Calculated properties

Compound & Symmetry & Theory & Enthalpy of formation [eV per atom] \\
\hline
Ni$_{4}$PtGe (nickel platinum germanide) & No. 187 & r²SCAN & -0.07 \\